Simulation summary

ωB97X-D3(BJ) gives gaseous Ru(allyl)I(CO)2 (name: (allyl)dicarbonyliodoruthenium) a smallest C-Ru-allyl angle of 100 degrees, a largest C-Ru-allyl angle of 136 degrees and a I-Ru-allyl angle of 126 degrees.